Computed values

Cu3SbTe4(110) surface [#31], film thickness 11.1 Å by LDA → density of states N(E) averaged over approximately E_F ± 0.2 eV 0.585 states/eV per atom
GdLa2O3(10-10) surface [#164], film thickness 9.2 Å by HSEsol → calculated E_gap 0.00 eV
BaSF [#12] by PBEsol → ΔE_f -2.71 eV/atom
ScGe2TaO8 [#119], chlorine substitutional on oxygen (site 1 of 2), sublattice concentration 1/32 by r2SCAN+D3(BJ) → total spin magnetic moment of the cell 1 μ_B, highest spin moment of any atom 0.128 μ_B
Ba3IrO7(100) surface [#127], film thickness 3.9 Å by r²SCAN → density of states N(E) averaged over approximately E_F ± 0.2 eV 0.374 states/eV per atom, near-E_F spin polarization 95.89 %
Mg6In8Ga [R-3], (0001) surface, 12.2 Å film by PET-MAD-S 1.6 (machine-learned potential) → surface energy 0.44 J m-2
eta-TiNi3(0001) surface [#194], film thickness 14.4 Å by PBEsol → E_vac − E_F 5.12 eV
Ra2CaPtO6 [#225], neutral calcium vacancy defect, supercell size: 40 atoms by r²SCAN → average outward breathing displacement of the defect's nearest neighbours 0.053 Å, maximum change in position of a host atom 0.108 Å
Ti3Ru2NiGa2Al [Amm2] by r²SCAN → cell volume per atom 14.5 Å3/atom
Ba2IrO4 [I4/mmm] by SCAN+rVV10 → density of states N(E) averaged over approximately E_F ± 0.2 eV 0.498 states/eV per atom
MnCuO2 [#98] by LDA+U (remark: doubtful: it includes the strain energy of another functional's geometry) → energy of mixing ΔE_mix (reference states: CuO and MnO, both in space group P42/mmc) -119.8 meV atom⁻¹
rock-salt ScSe [#225], nitrogen substitutional on selenium, sublattice concentration 1/16 by PBEsol (remark: doubtful) → substitution energy -0.17 eV
V2Mo2Al3(0001) surface [#166], film thickness 6.1 Å by r²SCAN → mean NN distance 2.521 Å, z_max − z_min of the slab's atomic positions 5.091 Å, shortest interatomic distance 2.503 Å
La2Rh3Zn [#166], aluminum substitutional on zinc, sublattice concentration 1/4 by HSE06 → density of states N(E) averaged over approximately E_F ± 0.4 eV 0.336 states/eV per atom
EuTiO3Cl [C2/m] by r²SCAN → magnetization M 1.00 μB/atom
NiSi [P4/mmm], (101) surface, 10.1 Å film by LDA (remark: doubtful: it includes the strain energy of another functional's geometry) → surface energy 1.03 J m-2